r²SCAN+rVV10 run on tin selenide [Cmcm] finished: Sn-site V_zz = -15.2 ×10²¹ V/m², quadrupole asymmetry parameter for tin = 0.86, Se-site V_zz = 1.89 ×10²¹ V/m², quadrupole asymmetry parameter for selenium = 0.43
r²SCAN+rVV10 run on Tl3Ge2Cl7 [I4/mmm] finished: ΔE(VB1–VB2) = 0.46 eV